Computed values

Formula; Space group; Case; Theory; Remark; Result
CoNiGeSi; Pmm2, No. 25; -; DFT-PBE; -; "density of electronic states g(E) within roughly 0.2 eV on either side of the Fermi level 0.524 states/eV per atom; Fermi-surface average of vF 3.259 10⁵ m/s"
CdSiMoO6; P312, No. 149; +1.2% [1-100] uniaxial strain; DFT-PBEsol; -; "unit-cell edge length a 4.971 Å; c 4.773 Å; volumetric mass density 5.453 g/cm^3; mean NN distance 1.862 Å; shortest Cd–X distance (X in the first shell) 2.304 Å; d_max from Cd to its first coordination shell 2.331 Å"
fluorite cadmium fluoride; -; -; PBEsol+SOC; doubtful; harmonic mean of the directional hole effective masses 2.796 m_e
Pb6S5Se; P2/m, No. 10; -; DFT-PBEsol; doubtful: the gap is so narrow that the bands may be inverted; electron band mass 0.13 m_e